| Compound | Space group | Method | Result |
|---|---|---|---|
| Sn2Ir3La | P6/mmm | r2SCAN | mean Bader basin volume (La) 21.8 Å³; mean Bader basin volume (Ir) 22.2 Å³; mean Bader basin volume (Sn) 16.2 Å³ |
| Pd2CuAu2 | C2/m | r2SCAN | mean Bader basin volume (Pd) 15.3 Å³; mean Bader basin volume (Cu) 11.4 Å³; mean Bader basin volume (Au) 17.4 Å³ |
| BaHf(AsO4)2 | P-3 | r2SCAN | mean Bader basin volume (Ba) 25.2 Å³; mean Bader basin volume (Hf) 9.9 Å³; mean Bader basin volume (As) 7.8 Å³; mean Bader basin volume (O) 16.8 Å³ |
| ZrI2Br | Cmcm | r2SCAN+rVV10 | mean Bader basin volume (Zr) 14.8 Å³; mean Bader basin volume (I) 45.8 Å³; mean Bader basin volume (Br) 37.0 Å³ |
| Al28Ta | I-43m | r2SCAN | mean Bader basin volume (Ta) 20.6 Å³; mean Bader basin volume (Al) 16.0 Å³ |
| BiIr2O6 | P-31m | r2SCAN | mean Bader basin volume (Bi) 17.7 Å³; mean Bader basin volume (Ir) 12.0 Å³; mean Bader basin volume (O) 12.3 Å³ |
| ZnPt6Ni | P4/mmm | r2SCAN | mean Bader basin volume (Ni) 9.8 Å³; mean Bader basin volume (Pt) 16.1 Å³; mean Bader basin volume (Zn) 9.7 Å³ |
| MoV2Ge | P42/mmc | r2SCAN | mean Bader basin volume (V) 11.4 Å³; mean Bader basin volume (Mo) 15.8 Å³; mean Bader basin volume (Ge) 17.0 Å³ |
| Au2PdBa5O | Cmc21 | r2SCAN | mean Bader basin volume (Ba) 32.1 Å³; mean Bader basin volume (Pd) 41.6 Å³; mean Bader basin volume (Au) 46.5 Å³; mean Bader basin volume (O) 18.5 Å³ |
| Cs2LiCaCl5 | Cmc21 | r2SCAN+rVV10 | mean Bader basin volume (Cs) 37.3 Å³; mean Bader basin volume (Li) 3.8 Å³; mean Bader basin volume (Ca) 13.3 Å³; mean Bader basin volume (Cl) 36.6 Å³ |
| half-Heusler BiPdSc | - | r2SCAN | mean Bader basin volume (Sc) 12.3 Å³; mean Bader basin volume (Pd) 23.9 Å³; mean Bader basin volume (Bi) 31.5 Å³ |
| La6Ge2AsTe3 | C2/m | r2SCAN+rVV10 | mean Bader basin volume (La) 24.1 Å³; mean Bader basin volume (Ge) 37.6 Å³; mean Bader basin volume (As) 36.6 Å³; mean Bader basin volume (Te) 43.1 Å³ |
| CsSb2F11 | P21/c | r2SCAN | mean Bader basin volume (Cs) 36.4 Å³; mean Bader basin volume (Sb) 8.4 Å³; mean Bader basin volume (F) 16.5 Å³ |
| V4GeAsN2 | P-6m2 | r2SCAN | mean Bader basin volume (V) 9.1 Å³; mean Bader basin volume (Ge) 19.6 Å³; mean Bader basin volume (As) 18.8 Å³; mean Bader basin volume (N) 10.3 Å³ |
| In3Cu | P21/m | r2SCAN | mean Bader basin volume (Cu) 16.6 Å³; mean Bader basin volume (In) 23.2 Å³ |
| Ga5IrRu4 | P4/mmm | r2SCAN | mean Bader basin volume (Ru) 16.1 Å³; mean Bader basin volume (Ir) 18.2 Å³; mean Bader basin volume (Ga) 10.5 Å³ |